First-principles data

1. Ga5ZnZr2 (space group Cmmm, No. 65): DFT-r2SCAN average volume per atom 17.2 Å³/atom
2. TaAg2Cu3 (space group P4mm): DFT-r2SCAN average volume per atom 14.5 Å³/atom
3. SnIrSr (space group P4/nmm, No. 129): DFT-r2SCAN average volume per atom 25.6 Å³/atom
4. Mg2Si2PSb2As (space group C2, No. 5): r2SCAN+rVV10 average volume per atom 25.6 Å³/atom